Simulation summary

WC run on monoclinic silver aluminum telluride (Cm, #8) finished: density of states within about 0.4 eV of the Fermi level = 0.184 states/eV per atom
r2SCAN+D3(BJ)+SOC run on orthorhombic Ti₁₅Al₆Bi₂As (Fmmm, #69) finished: density of states within about 0.4 eV of the Fermi level = 0.817 states/eV per atom